Simulation summary

RuZn4 [I4/m], (110) surface, 13.2 Å film | rev-vdW-DF2 | work function: 3.66 eV
Ag$_5$ZnIn [P4/mmm], $\mathrm{In_{i}}$ (q = 0), cell size N$_{atoms}$ = 28 | PBEsol | density of states within about 0.4 eV of the Fermi level: 0.288 states/eV per atom
Zn$_2$Sn$_2$GeO$_8$(100) slab [C2/m], d$_{slab}$ = 15.6 Å | HSE06@PBE | ionization potential: 8.64 eV
TaRu$_2$(101) slab [I4$_1$/amd], d$_{slab}$ = 7.6 Å | HSEsol (remark: doubtful: it includes the strain energy of another functional's geometry) | surface energy: 3.40 J/m²